First-principles data

ordered Ga₀.₈Al₀.₂P [R3m] by DFT-LDA → electron band mass 0.33 m₀
shcherbinaite (V₂O₅), nanosheet, thickness of 2 layers by PBE+D3(BJ) → electron band mass 2.25 m₀
Cd3HgSeS3 [Pm] by PBE+D3 → electron band mass 0.06 m₀
Mg3ZnCd2Te6 [Cm] by WC → electron band mass 0.11 m₀
Na₂CoSnO₄ (sodium cobalt tin oxide) [C2/m] by DFT (PBE) (remark: doubtful) → electron band mass 0.87 m₀
ordered GaSe₀.₅S₀.₅ [P6₃mc] by DFT-LDA → electron band mass 0.15 m₀
ordered InSe₀.₅S₀.₅ [P3̄m1] by r2SCAN+D4 → electron band mass 0.13 m₀
Ba2WTeO8 [I-4] by DFT (PBEsol) → electron band mass 0.96 m₀
HfTiZr₂O₈ (hafnium titanium zirconium oxide) [P1] by DFT-LDA (remark: doubtful) → electron band mass 2.88 m₀
CaMg2WO6 [P21/c] by DFT (PBEsol) → electron band mass 0.96 m₀
In₃Ga₂P₄As [Imm2] by DFT (PBEsol) → electron band mass 0.05 m₀
HfSSe [C2/m], nanosheet, thickness of 3 layers by GLLB-SC (remark: doubtful) → electron band mass 0.38 m₀
MoSeTe [R3m] by DFT-LDA → electron band mass 0.54 m₀
InSe [R3m], sheet, 2 layers by DFT (PBE) → electron band mass 0.16 m₀
SnPtS₂Se₂ [Pm], nanosheet, 1 ML by GLLB-SC (remark: doubtful) → electron band mass 0.52 m₀
BaPbSr2Sn4O12 [P4/mmm] by DFT (PBEsol) → electron band mass 0.20 m₀
LiAgTaNbO₆ [R3] by DFT (PBEsol) (remark: doubtful) → electron band mass 1.50 m₀
AlInO₃ (aluminum indium oxide) [R3c] by DFT (PBEsol) → electron band mass 0.29 m₀
ScIn3O6 [R3] by DFT (PBEsol) → electron band mass 0.27 m₀
Sc₃BiO₄S₂ [Amm2] by DFT (PBEsol) → electron band mass 0.99 m₀
YLuAl₂O₆ (yttrium lutetium aluminum oxide) [R32] by r2SCAN meta-GGA → electron band mass 1.20 m₀
Ba2MoWO8 [I-4] by DFT (PBE) (remark: doubtful) → electron band mass 2.27 m₀
Li₂AlInTe₄ (lithium aluminum indium telluride) [I4̄] by DFT (PBEsol) → electron band mass 0.49 m₀
Ge2CO2 [I-4m2] by SCAN → electron band mass 0.29 m₀
ordered In₀.₅Ga₀.₅S [P3m1] by PBE+D3(BJ) → electron band mass 0.16 m₀
Li₂Sr₂CTe [Pmn2₁] by PBE+D3(BJ) → electron band mass 0.19 m₀
MgZnCl4 [C2/m] by PBE+D3(BJ) → electron band mass 0.47 m₀
ordered Sb₂S₁.₅Te₁.₅ [Cm], nanosheet, thickness of 2 layers by PBE+D3(BJ) → electron band mass 0.14 m₀
YInSc₄AlN₇ [Imm2] by revPBE → electron band mass 0.31 m₀
BiSbSe₂Te [R3m], nanosheet, thickness of 2 layers by r2SCAN+D3(BJ) → electron band mass 0.11 m₀
BiSbSeTe₂ [C2/m], nanosheet, 1 ML by PBE+D3 → electron band mass 0.10 m₀
Ge₄SnSiN₈ [R3m] by DFT (PBE) → electron band mass 0.24 m₀